First-principles data

Calculations on hexagonal In1 Pt1 U1 [P$\bar{6}$2m, #189] with DFT-r2SCAN yield a number of electrons in occupied 6d states per U atom of 2.6, a mean energy of the filled uranium 6d states measured from the Fermi level of -2.89 eV, a number of electrons in occupied 5f states per U atom of 3.0, a mean energy of the filled uranium 5f states measured from the Fermi level of -0.58 eV, a number of electrons in occupied 5d states per Pt atom of 8.8 and a mean energy of the filled platinum 5d states measured from the Fermi level of -3.80 eV.
Calculations on tetragonal Al1 Au2 Ga1 Y1 [P4/nmm, #129] with DFT-r2SCAN yield a number of electrons in occupied 4p states per Ga atom of 2.4, a mean energy of the filled gallium 4p states measured from the Fermi level of -3.58 eV, a number of electrons in occupied 3p states per Al atom of 2.5 and a mean energy of the filled aluminum 3p states measured from the Fermi level of -3.36 eV.
Calculations on cubic Cu1 Hf2 Zn1 [Fm$\bar{3}$m, #225] with DFT-r2SCAN yield a number of electrons in occupied 5d states per Hf atom of 3.4, a mean energy of the filled hafnium 5d states measured from the Fermi level of -2.15 eV, a number of electrons in occupied 3d states per Cu atom of 9.6, a mean energy of the filled copper 3d states measured from the Fermi level of -3.43 eV, a number of electrons in occupied 3d states per Zn atom of 9.9 and a mean energy of the filled zinc 3d states measured from the Fermi level of -7.48 eV.
Calculations on orthorhombic Fe2 Ga9 La3 [Immm, #71] with DFT-r2SCAN yield a number of electrons in occupied 5d states per La atom of 2.3, a mean energy of the filled lanthanum 5d states measured from the Fermi level of -2.44 eV, a number of electrons in occupied 4f states per La atom of 0.2, a mean energy of the filled lanthanum 4f states measured from the Fermi level of -1.67 eV, a number of electrons in occupied 3d states per Fe atom of 6.7 and a mean energy of the filled iron 3d states measured from the Fermi level of -2.44 eV.
With DFT-r2SCAN, we obtain for Ra2ScTaO6 [Fm-3m] a number of electrons in occupied 3d states per Sc atom of 1.2, a VBM-referenced center of mass of the occupied Sc 3d partial DOS of -2.32 eV, a number of electrons in occupied 5d states per Ta atom of 2.4, a VBM-referenced center of mass of the occupied Ta 5d partial DOS of -3.09 eV, a number of electrons in occupied 2p states per O atom of 5.1 and a VBM-referenced center of mass of the occupied O 2p partial DOS of -1.71 eV.
With r²SCAN+U, we obtain for rhombohedral Mn2 O24 P6 Ti3 W1 [R3, #146] a number of electrons in occupied 3p states per P atom of 1.0, a VBM-referenced center of mass of the occupied P 3p partial DOS of -7.62 eV, a number of electrons in occupied 2p states per O atom of 5.0 and a VBM-referenced center of mass of the occupied O 2p partial DOS of -5.39 eV.
Calculations on Cs2GaBSe4 [C2] with r²SCAN+rVV10 yield a number of electrons in occupied 4p states per Se atom of 4.6 and a VBM-referenced center of mass of the occupied Se 4p partial DOS of -1.93 eV.
With r²SCAN+rVV10, we obtain for orthorhombic Ba1 Na3 Sb3 Sr2 [Amm2, #38] a number of electrons in occupied 5p states per Ba atom of 6.0, a VBM-referenced center of mass of the occupied Ba 5p partial DOS of -13.43 eV, a number of electrons in occupied 5s states per Sb atom of 1.8, a VBM-referenced center of mass of the occupied Sb 5s partial DOS of -7.97 eV, a number of electrons in occupied 5p states per Sb atom of 4.9 and a VBM-referenced center of mass of the occupied Sb 5p partial DOS of -1.08 eV.